{"formula": "one H₂O molecule on free-standing monolayer 1H-MoS₂ with a hole of one ring (three Mo and three S columns)", "case": "at the transition state for passing through", "xc": "HSE06-D3(BJ) on r2SCAN+rVV10 geometries", "remark": "the gas bonds to the opening on its way, and may stay there; the molecule can also react with the sheet", "largest antiparallel local magnetic moment (magnitude, within the PAW sphere) [Bohr magnetons]": 0.72, "largest local magnetic moment (magnitude, within the PAW sphere) [Bohr magnetons]": 0.72, "calculated gap between the highest occupied and lowest unoccupied states at Γ for a sheet supercell of 72 atoms [eV]": 0.92}
{"formula": "one Ar atom on free-standing monolayer 1H-MoS2 with two S vacancies, one in each face and as close as they can be", "case": "at the transition state for passing through", "xc": "HSE06-D3(BJ) on r2SCAN+rVV10 geometries", "remark": "bonds of the sheet break open; new bonds form within the sheet", "largest antiparallel local magnetic moment (magnitude, within the PAW sphere) [Bohr magnetons]": 0.86, "largest local magnetic moment (magnitude, within the PAW sphere) [Bohr magnetons]": 0.86, "calculated gap between the highest occupied and lowest unoccupied states at Γ for a sheet supercell of 79 atoms [eV]": 1.15}
{"formula": "one F atom on free-standing monolayer h-BN with a single N vacancy", "case": "the relaxed defect's two sides differ, and one is called the upper, at the transition state for passing through", "xc": "rev-vdW-DF2 on r2SCAN+rVV10 geometries", "largest antiparallel local magnetic moment (magnitude, within the PAW sphere) [Bohr magnetons]": 0.35, "largest local magnetic moment (magnitude, within the PAW sphere) [Bohr magnetons]": 0.35}